{"compound": "fluorinated (001) surface of monoclinic HfO2 with a bridging F coverage of 7.6 nm⁻²", "system": "surface Hf atom (bonded to 4 O and 2 F, and to F of the adsorbate; 1.0 Å below the adsorbate-free surface's top heavy atom) beside reacted ClF3 (split into ClF2 (on O) and F (on Hf)), coverage 0.95 per nm²", "method": "PBEsol ΔSCF on r2SCAN+rVV10 geometries", "remark": "its lab check passed, but had no case like this; one of several forms of this termination; the surface is metastable, as it has a lower form; its calibration, in a metal, may not carry over; other products may be lower; less sure for a transition metal in a compound", "Hf 4f7/2 BE (vs. E_vac of the adsorbate-free surface, one-point calibration to experiment) [eV]": 22.51}